First-principles data

a-Al2O3/a-InGaZnO4 stack, O vacancy with added 2 H (charge +4; 6.3 Å into the amorphous InGaZnO4 from the interface; nearest its centre are Ga at 1.8 Å, O at 2.1 Å and O at 2.1 Å) in a stack by PBEsol on HSE06 geometries (remark: atoms' shifts narrowly missed their lab check; one small model of the interface; includes a wider rearrangement of the stack; an unsure alignment; the passivant doesn't stay bonded at the defect) => defect-induced initial-state ΔE_B(O 1s) for one atom at a distance of 3.3 Å from the defect center 0.44 eV, defect-induced initial-state ΔE_B(Zn 2p) for one atom at a distance of 3.8 Å from the defect center 0.81 eV, defect-induced initial-state ΔE_B(O 1s) for one atom at a distance of 3.9 Å from the defect center 0.55 eV, defect-induced initial-state ΔE_B(In 3d) for one atom at a distance of 4.7 Å from the defect center 0.33 eV, defect-induced initial-state ΔE_B(O 1s) for one atom at a distance of 4.7 Å from the defect center 0.35 eV, defect-induced initial-state ΔE_B(O 1s) for one atom at a distance of 4.8 Å from the defect center 0.24 eV
SiO2(101) (α-cristobalite, 4.9 single silanols/nm²), band of the bend of CH bonded to two C (mixed with the C-C stretch of CH bonded to two C; the highest in wavenumber of 8 such; one mode per cell) at the reacting site after the step O-H* + SiPh(OMe)3 → O-SiPh(OMe)2* + MeOH, 1.6 nm² surface cell by PBEsol (remark: not checked against measurements; another conformer than in r2SCAN+rVV10; the product may have lower forms; rough, from few k-points) => infrared intensity per cell, sum of the two in-plane polarizations 7.9 km/mol
cubic SrTiO3 (Pm-3m) doped with Y on 6.25% of the Sr sites (1.0×10²¹ cm⁻³), periodic neutral impurities, r2SCAN lattice of the undoped host, spin-orbit coupling neglected by TASK on r2SCAN geometries (remark: the same calculation in HSE06 missed its lab check; forms that distort the whole host were lower) => calculated shift in band-gap energy when the undoped host is given as many electrons, balanced by a uniform positive background charge 0.101 eV, optical effective mass of the undoped host with the same number of electrons added in a jellium background 0.763 m₀, bare plasma frequency ω_p of the dopant-free host with equally many electrons in jellium 1.38 eV
(La, V)-codoped t-HfO2 (P42/nmc) with dopants on 3.12% and 3.12% of cation sites, respectively, unstressed, disorder represented by a single Hf30LaVO64 quasirandom cell by LDA (remark: not checked against measurements; the tetragonal cell is distorted, and is tetragonal only on average) => mean optical dielectric constant 5.24
hexagonal La2O3 [P-3m1], vacancy of O, charge -2, spin 1, on the O site with 4 La at a mean 2.39 Å, about C3v symmetry, nucleus: O with 4 La at 2.35 to 2.48 Å, 8.49 Å from the atom with the most spin by HSE06 => ¹⁷O HFC principal value A_ii (lowest in magnitude) 2.25 MHz, oxygen-17 hyperfine interaction tensor eigenvalue with the middle absolute value 2.25 MHz, largest-magnitude principal value of the ¹⁷O hyperfine tensor 2.75 MHz, core-polarisation term of the isotropic ¹⁷O HFCC -0.07 MHz
glassy Ga2O3, O atom (bonded to 3 Ga; 3.32 Å from the defect) at an O vacancy with one H 3.0 Å away (charge -1; as H on metal; the missing O was bonded to 3 Ga; the metals nearest to the vacant site are Ga at 1.5 Å, Ga at 1.8 Å, Ga at 2.3 Å, Ga at 3.2 Å and Ga at 3.5 Å) by HSE06 on r2SCAN geometries (remark: such values missed their lab check; a learned potential made the glass; metals trap two of the electrons) => C_Q (e²qQ/h) of ¹⁷O 5.48 MHz
an antiparallel bilayer of WGe2N4 midway between AbBcBbA BaAcAaB and AbBcBbA CbBaBbC stacking, sites lettered from the bottom, anions in capitals by r2SCAN+rVV10 (remark: not checked against measurements) => energy relative to AbBcBbA BaAcAaB stacking 42.48 meV per unit cell, van der Waals gap (distance between facing atomic planes) 2.945 angstrom
wurtzite aluminium nitride [P63mc, No. 186], complex formed by a Ca-on-Al substitution and a Mg-on-Al substitution, charge +1, spin 3/2, about Cs symmetry, nucleus: Al with 4 N at 1.86 to 1.90 Å, 5.24 Å from the atom with the most spin, mean of 2 alike by DD-PBE0 on HSE06 geometries (remark: a state with opposed spins is lower; the ground state is unsure; the isotropic part lacks core polarization) => a_iso(²⁷Al) -9.14 MHz, axial part b of the aluminum-27 hyperfine interaction (A∥ = A_iso + 2b) 0.31 MHz